Within HSE, CuBO2 [#9] is found to have an electronic permittivity of 3.01, a lowest optical vibration at Γ of 85 cm⁻¹ and a highest vibration at Γ, with the longitudinal shift of 1534 cm⁻¹.
PtAu2 [#139] was studied in r2SCAN with the coupling to phonons, where its Sommerfeld coefficient γ in r2SCAN equals 3.34 mJ/(mol K²).
Tl2HfSe3 [#11] was studied in r2SCAN+rVV10, where its density equals 8.22 g/cm³, its energy above competing phases equals -10 meV/atom and its cohesive energy equals 4.28 eV/atom.
Nb5Bi2 [#139] was studied in r²SCAN, where its volume equals 22 Å³/atom.
Within r2SCAN+rVV10, Sr3Ru(CN)4 [#1] is found to have an energy above competing phases of 135 meV/atom.
CsY(CO3)2 [#166] was studied in DD-r2SCANH with spin-orbit coupling, where its excess of the least direct gap over the band gap by DD-r2SCANH equals 0.01 eV.
Within r2SCAN+rVV10, AlNH2 [#156] is found to have a formation energy of -0.7 eV/atom.
RuGaAl [#123] was studied in GGA-PBEsol, where its resistivity at 300 K of a square wire 8 nm wide equals 73.9 μΩ cm.